Computed values

DFT (r2SCAN) gives the polar Pca2₁ phase of ZrO2 with 6.25 cat.% Ge ((111) thin film, in-plane biaxial strain +2%, one Zr30Ge2O64 quasirandom supercell, homogeneous ferroelectric switching along the polar/spacer layer-exchange path) (remark: the same calculation in r2SCAN+rVV10 missed its lab check; the polar phase is strongly distorted; real films switch at far lower fields) an intrinsic E_c from the steepest slope of the path (forward) of 3.0 MV/cm and an intrinsic coercive field from the maximum slope of the switching path, backward of 3.0 MV/cm.
DFT (r2SCAN) gives polar orthorhombic (Pca21) HfO2 with Sr on 3.12% of the cation sites and compensating vacancies on 1.56% of the O sites ((111) film at -3% biaxial strain, one quasi-random Hf31SrO63 cell, uniform polarization reversal through the tetragonal structure) (remark: the same calculation in r2SCAN+rVV10 missed its lab check; the tetragonal structure is no minimum here, so the path may pass by others; real films switch at far lower fields) an intrinsic E_c from the steepest slope of the path (forward) of 26.6 MV/cm and an intrinsic coercive field from the maximum slope of the switching path, backward of 21.4 MV/cm.
r²SCAN+rVV10 gives Pca2₁ ZrO2 with 6.25% Sc on cation sites, compensated by vacancies on 1.56% of O sites ((001)-oriented film at +2% epitaxial strain, biaxial, one Zr30Sc2O63 special quasirandom structure, uniform switching through the Pbcm phase, oxygen ions passing through the cation planes) (remark: this method missed its lab check; real films switch at far lower fields) an intrinsic E_c from the steepest slope of the path (forward) of 14.3 MV/cm and an intrinsic coercive field from the maximum slope of the switching path, backward of 14.1 MV/cm.
DFT (PBEsol) gives polar orthorhombic (Pca21) HfO2 with Gd on 6.25% of the cation sites and Ta on 6.25% of the cation sites (at zero stress, one Hf28Gd2Ta2O64 SQS realization, spatially uniform switching, roles of polar and spacer layers exchanged) (remark: the same calculation in r2SCAN+rVV10 missed its lab check; another path to the same state is lower; real films switch at far lower fields) an intrinsic E_c from the steepest slope of the path (forward) of 14.2 MV/cm and an intrinsic coercive field from the maximum slope of the switching path, backward of 14.6 MV/cm.
DFT (r2SCAN) gives polar orthorhombic (Pca21) HfO2 with Ce on 6.25% of the cation sites ((111) film at -3% biaxial strain, one quasi-random Hf30Ce2O64 cell, uniform polarization reversal with oxygen crossing the cation planes, through Pbcm) (remark: the same calculation in r2SCAN+rVV10 missed its lab check; real films switch at far lower fields) an intrinsic E_c from the steepest slope of the path (forward) of 19.5 MV/cm and an intrinsic coercive field from the maximum slope of the switching path, backward of 16.9 MV/cm.
DFT (PBEsol) gives Pca2₁ Hf0.5Zr0.5O2 with 3.12% Mg on cation sites, compensated by vacancies on 1.56% of O sites ((111)-oriented film at 0% epitaxial strain, biaxial, one Zr16Hf15MgO63 special quasirandom structure, uniform switching through the Pbcm phase, oxygen ions passing through the cation planes) (remark: the same calculation in r2SCAN+rVV10 missed its lab check; real films switch at far lower fields) an intrinsic E_c from the steepest slope of the path (forward) of 16.5 MV/cm and an intrinsic coercive field from the maximum slope of the switching path, backward of 16.0 MV/cm.
DFT (LDA) gives Pca2₁ Hf0.5Zr0.5O2 with 6.25% Y on cation sites, compensated by vacancies on 1.56% of O sites ((111)-oriented film at 0% epitaxial strain, biaxial, one Hf15Zr15Y2O63 special quasirandom structure, uniform switching through the Pbcm phase, oxygen ions passing through the cation planes) (remark: the same calculation in r2SCAN+rVV10 missed its lab check; real films switch at far lower fields) an intrinsic E_c from the steepest slope of the path (forward) of 18.7 MV/cm and an intrinsic coercive field from the maximum slope of the switching path, backward of 17.4 MV/cm.
DFT (PBEsol) gives polar orthorhombic HfO2 (space group Pca2₁) (-1% biaxially strained (001) film, homogeneous polarization reversal along the T-phase path) (remark: the same calculation in r2SCAN+rVV10 missed its lab check; real films switch at far lower fields) an intrinsic E_c from the steepest slope of the path (forward) of 18.6 MV/cm and an intrinsic coercive field from the maximum slope of the switching path, backward of 18.4 MV/cm.
DFT (LDA) gives polar orthorhombic (Pca21) HfO2 with Ce on 12.5% of the cation sites, with the dopants filling adjacent cation planes in turn, normal to the polar phase's c axis (stress-free, Hf28Ce4O64 cell, uniform polarization reversal with oxygen crossing the cation planes, through Pbcm) (remark: the same calculation in r2SCAN+rVV10 missed its lab check; real films switch at far lower fields) an intrinsic E_c from the steepest slope of the path (forward) of 16.6 MV/cm and an intrinsic coercive field from the maximum slope of the switching path, backward of 16.6 MV/cm.
DFT (PBEsol) predicts that polar orthorhombic (Pca21) HfO2 with Sm on 12.5% of the cation sites and compensating vacancies on 3.12% of the O sites (stress-free, one quasi-random Hf28Sm4O62 cell, uniform polarization reversal with oxygen crossing the cation planes, through Pbcm) (remark: the same calculation in r2SCAN+rVV10 missed its lab check; real films switch at far lower fields) has an intrinsic E_c from the steepest slope of the path (forward) of 21.9 MV/cm and an intrinsic coercive field from the maximum slope of the switching path, backward of 29.8 MV/cm.
DFT (PBEsol) predicts that Pca2₁ Hf0.5Zr0.5O2 with 18.8% Sb on cation sites, compensated by vacancies on 4.69% of O sites (zero stress, one Hf13Zr13Sb6O61 SQS supercell, coherent switching, oxygen moving across the cation planes, Pbcm pathway) (remark: the same calculation in r2SCAN+rVV10 missed its lab check; real films switch at far lower fields) has an intrinsic E_c from the steepest slope of the path (forward) of 15.8 MV/cm and an intrinsic coercive field from the maximum slope of the switching path, backward of 12.9 MV/cm.
DFT (r2SCAN) gives AlN (wurtzite), Hf content 6.25% of cation sites, compensating cation vacancies 2.08% of cation sites (fully relaxed, one Al44Hf3N48 SQS, uniform switching through the layered hexagonal (P6_3/mmc) structure) (remark: the same calculation in r2SCAN+rVV10 missed its lab check; real films switch at far lower fields) an intrinsic E_c from the steepest slope of the path (forward) of 25.2 MV/cm and an intrinsic coercive field from the maximum slope of the switching path, backward of 24.9 MV/cm.
DFT (LDA) gives polar orthorhombic (Pca21) ZrO2 ((111) film at +2% biaxial strain, uniform polarization reversal through the tetragonal structure) (remark: the same calculation in r2SCAN+rVV10 missed its lab check; real films switch at far lower fields) an intrinsic E_c from the steepest slope of the path (forward) of 8.5 MV/cm and an intrinsic coercive field from the maximum slope of the switching path, backward of 8.4 MV/cm.
r²SCAN+rVV10 gives polar orthorhombic (Pca21) Hf0.5Zr0.5O2 with Ca on 3.12% of the cation sites and compensating vacancies on 1.56% of the O sites ((001) film at +3% biaxial strain, one quasi-random Zr16Hf15CaO63 cell, uniform polarization reversal with the polar and spacer layers swapping roles) (remark: this method missed its lab check; the path passes a structure below both polar states; real films switch at far lower fields) an intrinsic E_c from the steepest slope of the path (forward) of 35.4 MV/cm and an intrinsic coercive field from the maximum slope of the switching path, backward of 24.0 MV/cm.
DFT (LDA) gives wurtzite GaN with Mg on 8.33% of the cation sites and Zr on 8.33% of the cation sites (stress-free, one quasi-random Ga40Mg4Zr4N48 cell, uniform polarization reversal through the layered hexagonal structure) (remark: the same calculation in r2SCAN+rVV10 missed its lab check; real films switch at far lower fields) an intrinsic E_c from the steepest slope of the path (forward) of 30.6 MV/cm and an intrinsic coercive field from the maximum slope of the switching path, backward of 29.0 MV/cm.
DFT (PBEsol) gives polar orthorhombic (Pca21) ZrO2 with Ta on 12.5% of the cation sites and compensating vacancies on 3.12% of the cation sites (stress-free, one quasi-random Zr27Ta4O64 cell, uniform polarization reversal through the tetragonal structure) (remark: the same calculation in r2SCAN+rVV10 missed its lab check; real films switch at far lower fields) an intrinsic E_c from the steepest slope of the path (forward) of 7.9 MV/cm and an intrinsic coercive field from the maximum slope of the switching path, backward of 10.1 MV/cm.
DFT (LDA) predicts that boron-doped wurtzite GaN (4.17% of cation sites) ((0001)-oriented film at +2% epitaxial strain, biaxial, one Ga46B2N48 special quasirandom structure, uniform switching through the hexagonal layered (h-BN-type) phase) (remark: the same calculation in r2SCAN+rVV10 missed its lab check; real films switch at far lower fields) has an intrinsic E_c from the steepest slope of the path (forward) of 38.7 MV/cm and an intrinsic coercive field from the maximum slope of the switching path, backward of 38.7 MV/cm.
DFT (PBEsol) gives the polar o-phase of HfO2 (Pca2_1) with Sn substituting 6.25% of the cations and 1.56% of the O sites left vacant without charge compensation (zero stress, single Hf30Sn2O63 SQS, homogeneous polarization switching via the tetragonal phase) (remark: the same calculation in r2SCAN+rVV10 missed its lab check; the tetragonal structure is distorted; real films switch at far lower fields) an intrinsic E_c from the steepest slope of the path (forward) of 15.8 MV/cm and an intrinsic coercive field from the maximum slope of the switching path, backward of 11.8 MV/cm.
DFT (r2SCAN) predicts that calcium- and hafnium-codoped wurtzite AlN, with 25% and 25% of cation sites occupied, respectively (fully relaxed, one Al24Ca12Hf12N48 SQS, uniform switching through the layered hexagonal (P6_3/mmc) structure) (remark: the same calculation in r2SCAN+rVV10 missed its lab check; real films switch at far lower fields) has an intrinsic E_c from the steepest slope of the path (forward) of 13.8 MV/cm and an intrinsic coercive field from the maximum slope of the switching path, backward of 13.0 MV/cm.
DFT (LDA) predicts that polar orthorhombic (Pca21) ZrO2 with Ni on 6.25% of the cation sites and compensating vacancies on 3.12% of the O sites (stress-free, one quasi-random Zr30Ni2O62 cell, uniform polarization reversal with the polar and spacer layers swapping roles) (remark: the same calculation in r2SCAN+rVV10 missed its lab check; real films switch at far lower fields) has an intrinsic E_c from the steepest slope of the path (forward) of 7.9 MV/cm and an intrinsic coercive field from the maximum slope of the switching path, backward of 3.5 MV/cm.
DFT (PBEsol) predicts that the polar Pca2₁ phase of HfO2 with 12.5 cat.% Al and F on 6.25% of anion sites (zero stress, single Hf28Al4O60F4 SQS, homogeneous polarization switching via the tetragonal phase) (remark: the same calculation in r2SCAN+rVV10 missed its lab check; a more distorted form of the stress-free polar phase is lower; the tetragonal structure is distorted; real films switch at far lower fields) has an intrinsic E_c from the steepest slope of the path (forward) of 11.9 MV/cm and an intrinsic coercive field from the maximum slope of the switching path, backward of 11.9 MV/cm.
DFT (r2SCAN) gives HfO2:Zr in the polar orthorhombic phase at 50% cation substitution, the dopants filling adjacent (010) cation planes in turn (homogeneous switching, Pca2_1 → Pbcm → Pca2_1 with O crossing the cation planes, stress-free Hf16Zr16O64 cell) (remark: the same calculation in r2SCAN+rVV10 missed its lab check; real films switch at far lower fields) an intrinsic E_c from the steepest slope of the path (forward) of 16.6 MV/cm and an intrinsic coercive field from the maximum slope of the switching path, backward of 16.6 MV/cm.
DFT (LDA) predicts that boron-doped wurtzite AlN (4.17% of cation sites) ((0001)-oriented film at +3% epitaxial strain, biaxial, one Al46B2N48 special quasirandom structure, uniform switching through the hexagonal layered (h-BN-type) phase) (remark: the same calculation in r2SCAN+rVV10 missed its lab check; real films switch at far lower fields) has an intrinsic E_c from the steepest slope of the path (forward) of 23.5 MV/cm and an intrinsic coercive field from the maximum slope of the switching path, backward of 23.5 MV/cm.
DFT (r2SCAN) predicts that gallium-doped wurtzite Al0.75Sc0.25N (33.3% of cation sites) (fully relaxed, one Al20Ga16Sc12N48 SQS, uniform switching through the layered hexagonal (P6_3/mmc) structure) (remark: the same calculation in r2SCAN+rVV10 missed its lab check; real films switch at far lower fields) has an intrinsic E_c from the steepest slope of the path (forward) of 24.4 MV/cm and an intrinsic coercive field from the maximum slope of the switching path, backward of 24.0 MV/cm.